DFT results

Formula & Symmetry & System & Theory & Remark & Result & lab value \\
\hline
Cu2GaBS4 & I-4 & +3% [100] uniaxial strain & r²SCAN & - & lowest optical phonon frequency at Γ (imaginary shown as negative) 83.14 1/cm & - \\
TeSe2 & C2 & (010) in-plane biaxial strain of -2.25%, no out-of-plane cell relaxation & GAM & - & calculated lowest direct band-gap energy E_dir 0.843 eV & - \\
FrOsF6 & R-3m & (10-10) in-plane biaxial strain of +2%, no out-of-plane cell relaxation & HSE06 & - & lowest optical phonon frequency at Γ (imaginary shown as negative) 15.69 1/cm & - \\
HfRuCu4 & F-43m & - & SCAN & - & near-Fermi-level density of states (DOS, window half-width ≈ 0.2 eV) 0.823 states/eV per atom & - \\
ScAgSe2 & R3m & -1.5% [0001] uniaxial strain & MS-B86bl & - & E_strain 1.544 meV per atom; σ (uniaxial, tension positive) -1.297 GPa & - \\
SnCdS2 & R-3m & in the SnHgS2 lattice & r²SCAN & - & near-Fermi-level density of states (DOS, window half-width ≈ 0.2 eV) 0.206 states/eV per atom; mean carrier speed at the Fermi energy 4.909 10⁵ m/s & - \\
Tl2WO4 & I-42m & - & PBEsol & - & average high-frequency dielectric constant 3.240; directionally averaged long-wavelength refractive index 1.800; ne − no 0.021; lowest optical phonon frequency at Γ (imaginary shown as negative) 15.75 1/cm & Tl2WO4 (phase not stated): refractive index 2.08 (at 589 nm) \\
Hf2ZnGa & Amm2 & - & N12 & - & volume per atom 17.9 Å³/atom & - \\
BiTeI & P3m1 & - & r2SCAN+D3(BJ) & - & lattice parameter a 4.365 Å; cell length c 7.011 Å; ρ 6.655 g/cm^3; mean nearest-neighbour (NN) spacing 3.118 Å; mean interatomic distance between bismuth and its 6 nearest neighbouring atoms 3.158 Å & a = 4.339 Å, density 6.91 g/cm³ \\
MgZn2F6 & P-31m & - & HSE06 & - & calculated band gap 6.98 eV & - \\
half-Heusler ScRhTe & - & ε_biax = +0.75% in the (001) plane & r²SCAN & - & E_strain 1.370 meV per atom; mean in-plane normal stress in the tension-positive convention 1.410 GPa & - \\
VTa2B2 & P4/mbm & - & HSE06 & without LO-TO splitting & maximum zone-center phonon frequency (no LO-TO splitting) 700 1/cm & - \\